DFT results

crystal	space group	case	theory	result
4H-SiC	P63mc	B on Si's site, 4H polytype, charge 0, spin 1/2, on the hexagonal site of Si, about Cs symmetry, nucleus: C with 3 Si at 1.86 Å, with the most spin	DD-PBE0 on HSE06 geometries	isotropic ¹³C hyperfine coupling a 71.2 MHz; axial ¹³C hyperfine coupling b (A∥ = a + 2b) 49.2 MHz; net spin on the atom (in its Voronoi cell) 0.541 electrons
C	Fd-3m	O on C's site, charge +1, spin 1/2, about C3v symmetry, nucleus: C with 4 C at 1.53 to 1.55 Å, 2.32 Å from the atom with the most spin, mean of 3 alike	DFT-HSE06	isotropic ¹³C hyperfine coupling a 39.4 MHz; axial ¹³C hyperfine coupling b (A∥ = a + 2b) 4.63 MHz; net spin on the atom (in its Voronoi cell) 0.038 electrons; net s spin on the atom (in its PAW sphere) 0.006 electrons; net p spin on the atom (in its PAW sphere) 0.022 electrons